Computed values

crystal & case & method & remark & valence-band maximum (VBM) of the upper half-slab on the absolute vacuum scale [eV] & conduction band minimum of the slab's upper half relative to vacuum [eV] \\
\hline
4H-SiC(000$\bar{1}$) (top C atoms each bonded to one H) after replacing 6.1 H/nm² with Br & 0.98 nm² cell & r2SCAN+rVV10 & on the hexagonally stacked one of this polytype's two terraces; this method missed its lab check on level shifts & -5.75 & -3.01 \\
GaAs(110) slab, initially bare, with F surface coverage of 8.9 atoms per square nanometre & 1.35 nm² cell & r2SCAN+rVV10 & a rebuilt layer, which a real surface needn't reach; this method missed its lab check on level shifts & -6.52 & -5.20 \\
diamond(111), with one H on each top C atom, after replacing 1.1 H per nm² by Cl & 0.88 nm² cell & r2SCAN+rVV10 & this method missed its lab check on level shifts & -4.27 & -0.82 \\
Ge(110) whose top Ge atoms each carry one H, after 0.7 O per nm² have adsorbed & 1.36 nm² cell & HSE06//r2SCAN+rVV10 & r2SCAN+rVV10 missed its lab check on level shifts & -4.75 & -3.35 \\
initially clean amorphous Al$_2$O$_3$ with 5.4 O atoms per nm² each replaced by 2 Br & 1.11 nm² cell & r2SCAN+rVV10 & a rebuilt layer, which a real surface needn't reach; one patch of a glass that a learned potential made; the slab may be too thin & -7.63 & -3.24 \\
initially bare rutile TiO2(110), after replacing 2.6 O per nm² by S & 1.15 nm² cell & HSE06//r2SCAN+rVV10 & sensitive to the slab's thickness & -7.23 & -5.03 \\
initially clean Si(111)-(2×2) adatom–rest-atom surface after adsorption of 1.3 F atoms per nm² & 1.53 nm² cell & HSE06//r2SCAN+rVV10 & r2SCAN+rVV10 missed its lab check on level shifts & -5.45 & -4.45 \\
α-quartz SiO2(10-10) with 7.6 vicinal silanols per nm², after adsorbing 6.1 HF per nm² & 1.31 nm² cell & HSE06//r2SCAN+rVV10 & - & -9.11 & -1.45 \\
a rearranged form of bare monoclinic ZrO2(001), after replacing 5.6 O per nm² by 2 F each & 1.07 nm² cell & r2SCAN+rVV10 & - & -8.94 & -4.31 \\
TiO$_2$-ended tetragonal SrTiO$_3$(001) after HBr adsorption at 2.5 per nm² on the bare surface & 1.21 nm² cell & HSE06//r2SCAN+rVV10 & a rebuilt layer, which a real surface needn't reach & -7.74 & -4.46 \\
OH-covered bixbyite-type Y$_2$O$_3$(111) with 3.1 nm⁻² bridge-bonded OH, after one-for-one Br-for-OH exchange of 1.0 OH nm⁻² & 1.94 nm² cell & r2SCAN+rVV10 & - & -5.89 & -1.61 \\
initially bare GaN(10-10), after replacing 2 N by 3 O at 6.1 places per nm² & 0.99 nm² cell & HSE06//r2SCAN+rVV10 & - & -8.86 & -4.70 \\
hydroxylated (111) surface of MgO bearing 13.1 bridging OH groups per nm², following uptake of 1.1 HCl molecules per nm² & 0.92 nm² cell & HSE06//r2SCAN+rVV10 & - & -6.91 & -1.62 \\